Calculated properties

compound; symmetry; system; method; remark; top zone-centre optical mode [1/cm]
orthorhombic KLi2Sb; Pmmn; -; PBEsol; without LO-TO splitting; 396
NiSi2; Fm-3m; +3% uniaxial strain along [110], other dimensions held; MACE-MPA-0 (machine-learned potential); without LO-TO splitting; 265
rhombohedral Au2InSn; R3m; -; PBEsol; without LO-TO splitting; 140
monoclinic La4N2S3; C2/c; [010] axis strained uniaxially by -1.5%; r2SCAN; without LO-TO splitting; 542